Computed values

We ran r2SCAN+rVV10 on C9H7FeO4 (space group P-1, triclinic) and found that its C45 is 1.7 GPa, its C46 is -1.9 GPa and its C56 is -2.2 GPa. We ran r2SCAN on Pd3LaSe4 (space group Pm-3n, cubic) and found that its C11 is 131 GPa, its C12 is 72.4 GPa and its C44 is 26.7 GPa. When Ca3Ni4Zn4 (space group I-43m) is calculated with r2SCAN, the C11 is 117 GPa, the C12 is 58.7 GPa and the C44 is 32.1 GPa. We ran r2SCAN+U on V4MgO8 (space group C2, monoclinic) and found that its C44 is 70.6 GPa, its C55 is 63.6 GPa, its C66 is 87.6 GPa, its C15 is -7.3 GPa, its C25 is -3.5 GPa and its C35 is -10.4 GPa.